Calculated properties

Y₂Mn₃Fe (R3̄m) was studied in r2SCAN meta-GGA, where its G equals 35 GPa and its Young's modulus of elasticity equals 88 GPa.
Within r2SCAN with the gap of HSE06, with independent particles, Pt₃TiO₈ (R3̄m) is found to have an extinction coefficient k of the film at 193 nm of 1.32 and a film refractive index at 193 nm of 2.55.
Within r2SCAN+rVV10, the (100) surface of zinc-blende HgSe (F-43m) is found to have an IP of 5.52 eV. Experiment gives HgSe (F-43m) an ionisation energy of 5.8 eV (photoelectric threshold).
Sr₄Sb₂Se (Pbam) was studied in HSE06 with spin-orbit coupling where it matters, averaged at 300 K, over all directions, where its direction-averaged hole mass from HSE06 equals 0.65 mₑ.
CoNi₄Zn₂Si₈ (C2/m) was studied in r2SCAN meta-GGA, where its net magnetization equals 0.00 μ_B/atom.
Tc₃O₈ (Cmmm) was studied in r2SCAN meta-GGA, where its ΔH_f equals -1.49 eV/atom.
Within r2SCAN meta-GGA, CaLa₅ (C2/m) is found to have a ΔH_f of 0.05 eV/atom.
a Tl₂MgNiGaAl₉F₃₆(101̄) slab (P1̄) was studied in r2SCAN meta-GGA (remark: may be polar), where its surface energy per unit area equals 0.94 J m-2.
Ta₅Nb₄Ni₂₈ (C2/m) was studied in r2SCAN, harmonic, where its highest zone-centre mode frequency from r²SCAN, neglecting LO–TO splitting equals 260 cm-1 and its maximum phonon frequency (r2SCAN) equals 267 cm-1.
MgAu₂O₄ (P2₁/c) was studied in r2SCAN meta-GGA, where its G equals 44 GPa and its Young's modulus of elasticity equals 114 GPa.
Within r2SCAN meta-GGA, WFe₂B₂ (P4₂/mnm) is found to have an incompressibility of 260 GPa.
Cs₂Hg₃Sb (Fmmm) was studied in r2SCAN meta-GGA, where its ΔH_f equals -0.38 eV/atom.
Within r2SCAN meta-GGA, NdZn₂Ge₂ (I4/mmm) is found to have an ω_log (r2SCAN) of 9.2 meV, a London magnetic penetration depth of the defect-free crystal from r2SCAN of 47 nm, an intrinsic coherence length ξ_0 from r²SCAN of 139 nm, a superconducting gap variation over the Fermi surface (r2SCAN) of 22 % and a twice the first moment of the Eliashberg function α²F(ω) in r2SCAN of 137 meV².
Within HSE06 hybrid DFT, CuGe₂P₃ (Imm2) is found to have a computed energy band gap of 0.33 eV. Experiment gives CuGe2P3 (phase not stated) a band gap of 0.9 eV (298 K).
Pb₄Lu₂O₇ (Iba2) was studied in G0W0 from r2SCAN, where its computed E_g,dir − E_g (G0W0, no excitonic effects) equals 0.06 eV.
Within r2SCAN+rVV10, Rb4NaEr2(SeO3)F9 (R3m) (remark: 4f moments left out) is found to have a net magnetization of 0.00 μ_B/atom.
Within r2SCAN meta-GGA, LiAg₂SbSeS₃ (Pmn2₁) is found to have a static dielectric constant ε_0 of 9.0.
Within r2SCAN meta-GGA, Y₂Mn₂Co₁₅ (R3̄m) is found to have a highest magnetic moment on any atom of 3.48 μB, a spontaneous magnetization of 1.50 T, an absolute value of the spin polarization at E_F of 45 % and an energy by which FM order is favored over the best competing order of 112 meV per magnetic atom.
Si₂C (P4₂/ncm) (temperature: 300) was studied in Boltzmann equation in r2SCAN, where its directionally averaged lattice thermal conductivity κ_L at room temperature from the r2SCAN phonon BTE equals 167.94 W m⁻¹ K⁻¹, its smallest eigenvalue of the κ_L tensor at room temperature (r2SCAN-BTE) equals 142.66 W m⁻¹ K⁻¹, its κ_L,max/κ_L,min at room temperature (r2SCAN, BTE) equals 1.27, its mean fractional phonon linewidth at room temperature from r²SCAN Boltzmann transport calculations equals 0.24 % and its proportion of κ_L due to wave-like phonon tunnelling at room temperature (Boltzmann equation, r2SCAN) equals 0.12 %.
a TiTaO₄(011) slab (P2₁/c) was studied in r2SCAN meta-GGA, where its workfunction equals 4.23 eV.
NaNbTe₂ (P6₃/mmc) was studied in r2SCAN meta-GGA, where its G equals 32 GPa and its Young's modulus of elasticity equals 79 GPa.
The (130) surface of Tm2HfN3 (Immm) was studied in r2SCAN meta-GGA, where its workfunction equals 1.65 eV.
HgBSe (R3̄m) was studied in r2SCAN+rVV10, where its net magnetization equals 0.00 μ_B/atom.
AgCuRh₂O₄ (P3̄m1) was studied in r2SCAN+U, where its net magnetization equals 0.00 μ_B/atom.
Within r2SCAN meta-GGA, Rb6BaPb8O12 (R3) is found to have an atomic volume of 24.8 Å³/atom.
TaVW₅Re (R3m) was studied in a learned potential, harmonic, on a structure that the potential relaxed and DFT didn't, where its MLIP-predicted lowest ω_opt(Γ) (< 0 if imaginary) equals 121 cm-1, its ML-potential frequency of the top Gamma-point phonon excluding the LO shift equals 277 cm-1, its lowest cell-doubling zone-boundary phonon frequency (MLIP, imaginary modes shown as negative) equals 63 cm-1, its wavenumber of the largest imaginary mode from a machine-learned force field (written as negative, 0 if absent) equals 0 cm-1, its highest phonon frequency from a machine-learned interatomic potential equals 280 cm-1 and its mean phonon frequency ⟨ω⟩ (MLIP) equals 175 cm-1.
Sr₆GeN₂Se (Pmn2₁) (temperature: 300) was studied in Boltzmann equation in r2SCAN, where its directionally averaged lattice thermal conductivity κ_L at room temperature from the r2SCAN phonon BTE equals 1.40 W m⁻¹ K⁻¹, its smallest eigenvalue of the κ_L tensor at room temperature (r2SCAN-BTE) equals 1.31 W m⁻¹ K⁻¹, its κ_L,max/κ_L,min at room temperature (r2SCAN, BTE) equals 1.16, its mean fractional phonon linewidth at room temperature from r²SCAN Boltzmann transport calculations equals 3.91 % and its proportion of κ_L due to wave-like phonon tunnelling at room temperature (Boltzmann equation, r2SCAN) equals 23.50 %.
Within r2SCAN meta-GGA, Cu₂WO₄ (P1̄) is found to have a c-axis phonon thermal conductivity κ_ph at room temperature (Boltzmann transport equation, r²SCAN meta-GGA) of 1.22 W m⁻¹ K⁻¹.
W2MoB3 (Cmcm) was studied in r2SCAN+D4, where its calculated density equals 13.39 g/cm³, its energy relative to competing phases equals 11 meV atom⁻¹ and its electronic DOS g(E_F) equals 0.41 per eV per atom.
Within r2SCAN meta-GGA, MgZn₇O₈ (Cm) is found to have an incompressibility of 147 GPa.
a HgAs₂(101) slab (P4₃2₁2) was studied in r2SCAN meta-GGA, where its surface energy per unit area equals 0.34 J m-2.
kagome CsTi₃Bi₅ was studied in DFT (PBEsol), where its electron-phonon resistivity at 300 K equals 26.3 micro-ohm cm.